Calculated properties

Calculations on a defect pair of an aluminum-for-zirconium substitution and a gallium-for-zirconium substitution (AlZr–GaZr) in monoclinic ZrO2 in P2_1/c (charge -1, spin 1/2, about C1 symmetry, nucleus: Zr with 7 O at 2.05 to 2.35 Å, 4.89 Å from the atom with the most spin) with HSE06 (remark: this charge is never the stable one; the isotropic part is numerically unsure by about 3 MHz; the isotropic part lacks core polarization) yield an a_iso(⁹¹Zr) of -2.35 MHz.
With PBEsol on HSE06 geometries, we obtain for a defect pair of a strontium-for-hafnium substitution and hydrogen at an interstitial site (Sr_Hf–H_i) in HfZrO4 in Pc (polar orthorhombic phase, Hf and Zr in alternate (001) planes, charge 0, spin 1/2, about C1 symmetry, nucleus: Zr with 7 O at 2.02 to 2.31 Å, 2.1 Å from the atom with the most spin) (remark: this charge is never the stable one; the isotropic part is numerically unsure by about 3 MHz; the isotropic part lacks core polarization) an a_iso(⁹¹Zr) of 10.9 MHz.